{"formula": "amorphous InGaZnO4 of low density (5.53 g/cm³)", "case": "In atom (bonded to 6 O; to 5 O without the defect; 2.54 Å from the defect) at interstitial H (charge -1; as a hydroxyl; nearest metals In at 2.5 Å, Ga at 2.6 Å, In at 2.8 Å, In at 2.8 Å and Zn at 2.9 Å)", "xc": "HSE06 on r2SCAN geometries", "remark": "such values missed their lab check, which had only other elements; a learned potential made the glass; it may ionize in a larger cell; metals trap two of the electrons, and in HSE06 such forms are almost never as stable as charge +1", "nuclear quadrupole interaction constant C_Q(¹¹⁵In) [MHz]": 236}